DFT results

Calculations on ordered Ta$_{0.5}$Nb$_{0.5}$Mn [P4/mmm] with PET-OMat-S (machine-learned potential) yield a shear modulus (Hill average) of 97.75 GPa, a Young's modulus (Hill average) of 255.4 GPa, an elastic constant C11 of 410.7 GPa, an elastic constant C12 of 124.4 GPa, an elastic constant C13 of 124.4 GPa and an elastic constant C33 of 408.8 GPa.
With DFT (PBEsol), we obtain for Li$_{4}$NCl [R$\bar{3}$m] (+1% biaxial strain in the (0001) plane) an electron effective mass of 0.43 electron masses.
Calculations on Mg2La2Pd [I4/mmm] (on the lattice of Mg2Sc2Pd) with HISS (remark: doubtful) yield a density of states within about 0.2 eV of the Fermi level of 0.688 states/eV per atom.
With DFT-LDA, we obtain for Rb$_{2}$SCl$_{6}$ [Fm$\bar{3}$m] (on the lattice of Rb2SeCl6) a static dielectric constant of 8.5.
Calculations on Rb$_{5}$HBr$_{3}$F [Cm] with r2SCAN meta-GGA yield a mean distance from the Rb site to its first shell of neighbours of 3.215 Å.
Calculations on La$_{3}$LuS$_{6}$ [P3m1] with PET-OMAD-S+D3(BJ) (machine-learned potential) (remark: doubtful: it relaxed to a cell whose proportions differ from the given one's by over 8%) yield a volume of 23.5 Å³ per atom.
Calculations on RhAsSe [P2$_{1}$3] (at 5 GPa) with DFT (PBEsol) yield a volume of 16.8 Å³ per atom.
Calculations on CaWO$_{4}$ [P2/c] with HSE06 hybrid DFT yield a calculated band gap of 4.97 eV.
With PET-OMAD-S (machine-learned potential), we obtain for AuCu$_{4}$In$_{3}$ [Pmm2] a volume of 17.7 Å³ per atom.
With DFT-LDA, we obtain for ordered In$_{0.25}$Ga$_{0.75}$P$_{0.75}$As$_{0.25}$ [P3m1] a formation energy of -0.31 eV per atom.
With r2SCAN meta-GGA, we obtain for Zn$_{2}$PbO$_{4}$ [Fd$\bar{3}$m] (on the lattice of Ni2PbO4) a mean distance to the nearest neighbour of 2.064 Å and a mean distance from the Zn site to its 6 nearest neighbours of 2.069 Å.
Calculations on ordered In$_{0.6}$Al$_{0.4}$P$_{0.8}$As$_{0.2}$ [Imm2] with PET-OMAD-S (machine-learned potential) yield an elastic Debye temperature of 323.1 K.
With PET-OMAD-S (machine-learned potential), we obtain for TeO$_{3}$ [R$\bar{3}$c] (at 2 GPa) a shear modulus (Hill average) of 84.70 GPa, a Young's modulus (Hill average) of 198.2 GPa, an elastic constant C11 of 187.0 GPa, an elastic constant C12 of 3.06 GPa, an elastic constant C13 of 85.05 GPa and an elastic constant C33 of 232.2 GPa.
With vdW-DF-cx, we obtain for Ga2AlN2As [P3m1] a volume of 14.3 Å³ per atom.
With HSE06 hybrid DFT, we obtain for BaMn$_{2}$Sn$_{2}$ [I4/mmm] a calculated band gap of 0.00 eV.
Calculations on Mg$_{2}$Al$_{2}$Se$_{5}$ [P$\bar{3}$m1] with r2SCAN meta-GGA yield a calculated smallest direct gap of 1.889 eV.